{"compound": "monoclinic Y₂SbTe", "space_group": "C2/m", "method": "r2SCAN meta-GGA", "a [angstrom]": 7.575, "b lattice parameter [angstrom]": 4.378, "unit-cell parameter c [angstrom]": 7.601, "mass per unit volume [g cm⁻³]": 5.969, "mean nearest-neighbour (NN) spacing [angstrom]": 3.072, "Y–neighbour distance averaged over the 6 closest atoms [angstrom]": 3.098}
{"compound": "KCdSbBrF5", "space_group": "P1", "method": "DFT (PBEsol)", "remark": "doubtful", "m_h* (harmonic average over directions) [m0]": 3.994}
{"compound": "weberite-type La₃TaO₇", "system": "-1% uniaxial strain along [100]", "method": "DFT (PBEsol)", "remark": "without LO-TO splitting", "maximum zone-center phonon frequency (no LO-TO splitting) [1/cm]": 837}
{"compound": "La4TeSe3Cl4", "space_group": "Fmm2", "method": "r²SCAN+D3(BJ)", "Γ-point frequency of the computational cell's topmost phonon branch [1/cm]": 216.3}
{"compound": "orthorhombic MgGe₂O₅", "space_group": "Cmcm", "method": "r2SCAN meta-GGA", "calculated band-gap energy [eV]": 3.3}
{"compound": "tetragonal LaTi₂Si₄", "space_group": "I4/mmm", "method": "HSE06 hybrid DFT", "calculated band-gap energy [eV]": 0.0}
{"compound": "TiIr2Cu", "space_group": "P4/mmm", "method": "r2SCAN meta-GGA", "phonon-limited basal-plane resistivity at 300 K [uOhm cm]": 23.00, "c-axis resistivity due to electron-phonon scattering at 300 K [uOhm cm]": 43.78, "electron-phonon coupling constant λ": 0.415, "electronic MFP λ_e (T = 300 K) [nm]": 4.337}
{"compound": "monoclinic SnSi₄Ge₂C", "space_group": "Pm", "system": "+2% biaxial strain in the (001) plane, other dimensions held", "method": "HSE06 hybrid DFT", "mean density of states in a window of roughly ±0.2 eV centred on E_F [states/eV per atom]": 0.065, "strain energy [meV per atom]": 10.22, "average in-plane stress (tensile positive) [GPa]": 4.046}
{"compound": "monoclinic SnSi₅", "space_group": "P2/m", "system": "on the lattice of GeSi5", "method": "revM11", "calculated minimum direct band gap [eV]": 4.157}
{"compound": "orthorhombic calcium trisulfide", "space_group": "Aea2", "method": "ωB97X", "calculated band-gap energy [eV]": 6.8}
{"compound": "tetragonal ScPt₂Ag", "space_group": "I4/mmm", "method": "r2SCAN meta-GGA", "phonon-limited basal-plane resistivity at 300 K [uOhm cm]": 8.845, "c-axis resistivity due to electron-phonon scattering at 300 K [uOhm cm]": 6.856, "electron-phonon coupling constant λ": 0.170, "electronic MFP λ_e (T = 300 K) [nm]": 18.67}
{"compound": "tetragonal SrPd₂GeP", "space_group": "I4mm", "method": "AM05", "mean density of states in a window of roughly ±0.2 eV centred on E_F [states/eV per atom]": 0.453}
{"compound": "tetragonal FeAu₃", "space_group": "I4/mmm", "method": "EAM (force field)", "compression modulus [GPa]": 181}
{"compound": "tetragonal In₃NSb₂", "space_group": "I4̄m2", "method": "r2SCAN meta-GGA", "volume [A^3/atom]": 27}
{"compound": "tetragonal ZrHfPt", "space_group": "P4/nmm", "method": "HSE06 hybrid DFT", "lowest optical-branch frequency at the BZ center (negative for an imaginary mode) [1/cm]": 67.45}
{"compound": "trigonal AlBP₂", "space_group": "P3m1", "system": "at 1.5 GPa", "method": "HSE12", "calculated minimum direct band gap [eV]": 2.457}